Simulation summary

[r2SCAN+U] orthorhombic perovskite CaCrO₃: calculated least direct gap = 0.81 eV
[r2SCAN+U] CuCoF3 (Pmma): calculated least direct gap = 2.26 eV
[r2SCANh] GaAlTe2 (I-42d): calculated least direct gap = 2.29 eV, calculated band gap with spin-orbit coupling = 2.01 eV, density = 4.51 g/cm³, energy above competing phases = 197 meV/atom
[HSE] CaBe₂P₂ (P3̄m1, No. 164): calculated least direct gap = 2.18 eV
[r2SCAN+U] FeO (C2/c, No. 15): calculated least direct gap = 1.56 eV
[HSE] Cs₂Ag₂CdAs₂ (C2/m, No. 12): calculated least direct gap = 2.24 eV
[HSE] FeIn₂Te₄ (P3̄m1, No. 164): calculated least direct gap = 0.97 eV
[HSE] NaAgFe₂S₄ (Pc, No. 7): calculated least direct gap = 2.17 eV
[HSE] Zn5MnO5(OH)6F (P3m1): calculated least direct gap = 1.22 eV
[r²SCAN] GaGe₃N₅ (C2/m, No. 12): calculated least direct gap = 2.45 eV
[HSE] Li₂B₃O₂N₂F (Cmc2₁, No. 36): calculated least direct gap = 7.78 eV
[HSEsol] K₂ZnSb₂Te₅ (P2₁/m, No. 11): calculated least direct gap = 1.22 eV, calculated band gap with spin-orbit coupling = 0.96 eV, density = 5.05 g/cm³, energy above competing phases = 9 meV/atom
[r2SCAN+U] Fe₂GaCrO₆ (R3, No. 146): calculated least direct gap = 2.24 eV
[HSE] FeVO₃ (R32, No. 155): calculated least direct gap = 2.03 eV, density = 5.10 g/cm³
[HSE] Cd2Ta2O7 (Fd-3m): calculated least direct gap = 4.09 eV, calculated band gap with spin-orbit coupling = 3.62 eV [experiment: band gap 3.35 eV]
[r2SCAN+rVV10] MgGeS₃ (C222₁, No. 20), no spin: calculated least direct gap = 3.20 eV
[r2SCAN+rVV10] AuS (C2/m, No. 12), no spin: calculated least direct gap = 1.16 eV
[r²SCAN] antifluorite Be₂C: calculated least direct gap = 4.61 eV
[HSE] Ba₂LaTaO₆ (C2/m, No. 12): calculated least direct gap = 5.20 eV, calculated band gap with spin-orbit coupling = 5.08 eV
[r2SCAN+rVV10] Ge₂MoO₇ (P2₁, No. 4): calculated least direct gap = 3.27 eV
[r²SCAN] Ba2WPN5 (P-1): calculated least direct gap = 3.02 eV
[HSE] CuZnGaS₃ (I2₁2₁2₁, No. 24): calculated least direct gap = 2.31 eV, calculated band gap with spin-orbit coupling = 2.31 eV
[HSE] spinel Ni₂GeO₄: calculated least direct gap = 3.88 eV
[r2SCAN+U] CsVF3 (P63/mmc): calculated least direct gap = 3.09 eV